First-principles data

ZnBe<sub>2</sub>Te<sub>3</sub> (space group Cc, no. 9) by r2SCAN => powder d 16.6 pm/V, largest d with pump and harmonic polarised alike 23.1 pm/V, Miller ratio 0.069 pm/V